First-principles data

HSE06 gives Zn_Al in GdAlO3 perovskite (space group Pnma) (1/8 substitution) a ΔE_sub of 7.10 eV.
HSE06+D3(BJ) predicts that O substituting for Cl (site 2 of 2) in Cu2SnCl6 (space group R3) (1 in 24) has a ΔE_sub of 1.03 eV.
HSE06 gives Cu substituting for Pt in Ta3Pt (space group Pm-3n) (1 in 8) a ΔE_sub of 2.36 eV.
PBEsol gives Pt_Zr (4-fold site) in Zr3GeO8 (space group I-42m) (1/12 substitution) a ΔE_sub of 10.22 eV.
OFR2 predicts that Bi_Te (site 4 of 5) in Pt5S2Se3Te5 (space group P3m1) (1/15 substitution) (remark: doubtful: it includes the strain energy of another functional's geometry) has a ΔE_sub of 0.04 eV.
HSE06 gives Pb_In (site 3 of 5) in In5Ga2P7 (space group P1) (1/10 substitution) (remark: doubtful: it includes the strain energy of another functional's geometry) a ΔE_sub of 1.91 eV.
HSE06 gives Cu_Cd in Cd2GeAs4 (space group Pnma) (1/8 substitution) (remark: doubtful: it includes the strain energy of another functional's geometry) a ΔE_sub of 0.83 eV.
LDA gives Pb_In in InAl5N5As (space group P3m1) (1/4 substitution) (remark: doubtful: it includes the strain energy of another functional's geometry) a ΔE_sub of 1.01 eV.
HSE06 gives S substituting for As (site 1 of 6) in In5Ga3As8 (space group Pmm2) (1 in 16) (remark: doubtful: it includes the strain energy of another functional's geometry) a ΔE_sub of 0.41 eV.
MACE-MPA-0 (machine-learned potential) gives Ge substituting for Bi (next to 1 Bi and 3 Pd) in PtPd3Bi8 (space group R-3) (1 in 16) a ΔE_sub of 0.35 eV.
HSE06 predicts that Pb substituting for Si (site 5 of 5) in Sn3Si5C6Ge2 (space group P1) (1 in 10) (remark: doubtful: the cells may differ in a second way, such as a distortion that only some of them made, so their differences needn't come from the stated change) has a ΔE_sub of 1.47 eV.
PBEsol predicts that Cu_Fe in Co2FeAl (space group Fm-3m) (1/8 substitution) has a ΔE_sub of 0.86 eV.
HSE06 gives As_S (next to 1 Mo and 2 W) in a sheet of WMoS2Te2 (1/12 substitution) (remark: doubtful: it includes the strain energy of another functional's geometry) a ΔE_sub of 1.80 eV.
rMS-RPBEl predicts that Pd_Si in Mn5Si3-type Y5Si3 (1/12 substitution) (remark: doubtful: it includes the strain energy of another functional's geometry) has a ΔE_sub of 0.60 eV.
PBEsol gives Hf_W (5-fold site) in triclinic La2W2O9 (1/4 substitution) (remark: doubtful: the cell isn't fully relaxed) a ΔE_sub of 1.42 eV.
r2SCAN+rVV10 gives As substituting for S (site 1 of 2) in SnHgS2 (space group P3m1) (1 in 18) a ΔE_sub of 1.63 eV.
r²SCAN predicts that Cd_Zn (site 2 of 2) in Zn3Sn2O7 (space group Cmc2_1) (1/12 substitution) (remark: doubtful: the cell isn't fully relaxed) has a ΔE_sub of 0.81 eV.
vdW-DF2 gives Cr substituting for Al in delafossite CuAlO2 (space group R-3m) (1 in 16) (remark: doubtful: it includes the strain energy of another functional's geometry) a ΔE_sub of 2.35 eV.
PET-OMat-S (machine-learned potential) predicts that Sb substituting for Te (site 3 of 7) in CdHg4Zn2Te7 (space group Imm2) (1 in 14) has a ΔE_sub of 1.09 eV.
r²SCAN predicts that Sb_Si (site 1 of 6) in PdNi2Si3 (space group P4mm) (1/24 substitution) has a ΔE_sub of 1.99 eV.
HSE06 predicts that Pb_P (site 4 of 5) in ordered NbAs0.125P0.875 (space group Amm2) (1/14 substitution) (remark: doubtful: it includes the strain energy of another functional's geometry) has a ΔE_sub of 4.71 eV.
SOGGA gives Si_Ga in Pt2AgGa (space group P4/mmm) (1/8 substitution) (remark: doubtful: it includes the strain energy of another functional's geometry) a ΔE_sub of -0.22 eV.
r2SCAN+rVV10 gives Si_Sn in antiperovskite Sr3SnO (space group Pm-3m) (1/7 substitution) a ΔE_sub of 1.18 eV.
r²SCAN gives Zn_Al (site 3 of 3) in Sc2InAl3N6 (space group Pmm2) (1/12 substitution) a ΔE_sub of 4.13 eV.